DFT results

[DFT (r2SCAN)] TlKIn2O2 in Cm: shortest distance from Tl to its first shell of neighbours = 3.000 Å, longest distance from Tl to its first shell of neighbours = 3.855 Å